Computed values

orthorhombic Ag$_{8}$In$_{3}$Sn (Imm2); PBEsol; formation energy: -0.06 eV per atom
monoclinic HgMgZnS$_{2}$Se (Pm); PBEsol; formation energy: -0.75 eV per atom